{"formula": "α-Al2O3", "sg": "R-3c", "case": "C on Al's site next to Y on Al's site, charge +2, C1 symmetry", "xc": "PBEsol at r2SCAN's lattice", "mean distance from C to 3 O neighbours (for the defect's C) [Å]": 1.299}